| compound | system | theory | remark | highest filled level relative to the vacuum (on the atom's side) [eV] | lowest empty level relative to the vacuum (on the atom's side) [eV] |
|---|---|---|---|---|---|
| one Cs atom on suspended single-layer 1H-MoSe2 with one O substituting for Se on the upper side | where it lands from above, in a periodic sheet of 81 atoms | r2SCAN+rVV10 | the spin state depends on the k-mesh | -3.43 | -3.34 |